Crystal, Symmetry, Functional, Mean LO phonon frequency ωLO [meV]
Au3NbTe2Se2, "Cmm2, no. 35", r²SCAN+rVV10 and r²SCAN, 14
LaOS, "Cmce, no. 64", DFT-r2SCAN, 46
Cd2OS, Cmc21, DFT-r2SCAN, 41
Ba3MgTaNbO9, "P3m1, no. 156", DFT-r2SCAN, 70
BaCaAuSb, F-43m, r²SCAN+rVV10 and r²SCAN, 18
HgBeSe2, "I-42d, no. 122", DFT-r2SCAN, 19
AgGaP2S6, "C2, no. 5", r²SCAN+rVV10 and r²SCAN, 27
In2(TeO3)3, Pnma, DFT-r2SCAN, 51
Ca3SbP, "Pnma, no. 62", r²SCAN+rVV10 and r²SCAN, 23
BiAlTeO6, "P-31c, no. 163", DFT-r2SCAN, 57
As2Te2S, "P-1, no. 2", r²SCAN+rVV10 and r²SCAN, 20
SrYCuS3, "P2_1/m, no. 11", DFT-r2SCAN, 35
La2CuAlS5, "Cmc2_1, no. 36", DFT-r2SCAN, 32
monoclinic germanium arsenide, -, r²SCAN+rVV10 and r²SCAN, 25
BaYAgTe2Se, "Cmcm, no. 63", r²SCAN+rVV10 and r²SCAN, 20
AgCd2GaS4, Pmn21, DFT-r2SCAN, 35
CaY2Se2S2, P2/m, r²SCAN+rVV10 and r²SCAN, 36
BiGaAl2Se6, C2/c, r²SCAN+rVV10 and r²SCAN, 21
GeSi3, "P-4m2, no. 115", DFT-r2SCAN, 33
InGeSe3, "P-31m, no. 162", r²SCAN+rVV10 and r²SCAN, 22
NaInS2, "R-3m, no. 166", DFT-r2SCAN, 37
Cu6TaVSe8, P-4m2, DFT-r2SCAN, 26
LaNbO4, I41/a, DFT-r2SCAN, 61
SrZnOTe, "P6_3mc, no. 186", DFT-r2SCAN, 33